First-principles data

orthorhombic AcPtSn₂ in Cmcm, Mössbauer hyperfine parameters of 119Sn | r²SCAN | ⟨δ⟩ relative to CaSnO₃ or SnO₂ 1.80 mm/s
rhombohedral CeFrTe₂ in R-3m | HSE | computed minimum direct band gap 2.32 eV
NiIr3B3 in R-3 | r²SCAN | imaginary part of the dielectric constant due to interband transitions at 0.5 eV 80 | imaginary part of the dielectric constant due to interband transitions at 0.75 eV 70 | imaginary part of the dielectric constant due to interband transitions at 1 eV 53 | imaginary part of the dielectric constant due to interband transitions at 1.25 eV 34 | imaginary part of the dielectric constant due to interband transitions at 1.5 eV 26 | imaginary part of the dielectric constant due to interband transitions at 2 eV 20
orthorhombic S₂Se₂Tl₂U in Immm | r2SCAN shifted to the HSE06 gap + spin-orbit coupling | computed absorption onset relative to the band gap 0.40 eV | direct absorption onset at α = 10 μm⁻¹ 0.88 eV | direct contribution to the absorption coefficient at 589 nm 29 per μm | ideal solar cell efficiency for a 0.5 μm thick absorber with direct absorption only 8.2 %
tetragonal Ba₂Bi₂Mn₃O₂ in I4/mmm | r²SCAN | net spin moment 0.00 μB/atom
Y4Co2Ga5 in P2/m | r²SCAN | EFG tensor eigenvalue Vzz for Co 5.32 ×10²¹ V/m² | ηQ(Co) 0.63 | magnitude of e²qQ/h at the Co site 54.0 MHz | highest ν_NQR(Co) 11.1 MHz
Sr4ThN4 in C2/m | HSE | computed band gap 0.36 eV
monoclinic NaS₃Ta in C2/c | r²SCAN | computed Eg^dir (with SOC) 1.70 eV